DFT results

Calculations on a lone CO molecule on substrate-free graphene with a C6 ring vacancy whose 6 perimeter carbon sites are occupied by nitrogen (at the transition state for passing through) with r2SCAN+rVV10 yield a harmonic wavenumber of the guest with the sheet held still (highest mode) of 2235 cm-1, a harmonic wavenumber of the guest with the sheet held still (2nd highest mode) of 193 cm-1, a harmonic wavenumber of the guest with the sheet held still (3rd highest mode) of 190 cm-1, a harmonic wavenumber of the guest with the sheet held still (4th highest mode) of 104 cm-1 and a harmonic wavenumber of the guest with the sheet held still (5th highest mode) of 103 cm-1.